When Pb2AgMgLa4 [P4/nmm, no. 129] (2/2 superlattice) is calculated with r2SCAN, the E_f is -0.50 eV atom⁻¹.